First-principles data

With MACE-MPA-0 (machine-learned potential), we obtain for MnPd₄Zr₃ (space group P4/mmm, No. 123) a bulk modulus K of 102 GPa. With DFT-r2SCAN, we obtain for BaHfO₈V₂ (space group P3̄m1, No. 164) a bulk modulus K of 76 GPa.